DFT results

Ac2INO (I-4m2, tetragonal) by r2SCAN+rVV10 → electron mass (in the ab plane) 0.28 m_e, electron mass (along c) 4.5 m_e
Ga5Hf2 (P4/mbm, tetragonal) by r²SCAN → field gradient Vzz (Hf) -14.9 ×10²¹ V/m², field gradient's asymmetry (Hf) 0.10, quadrupole coupling size (Hf) 1216 MHz, highest NQR line (Hf) 260 MHz
BrH2I3Pu2 (P3m1, trigonal) by r2SCAN+rVV10 → electron mass (in the ab plane) 12 m_e
scheelite-type ErNaO8W2 (I-4, tetragonal) by r²SCAN → nearest neighbours (W–O) 1.79 Å, nearest neighbours (Er–O) 2.35 Å, nearest neighbours (Na–O) 2.44 Å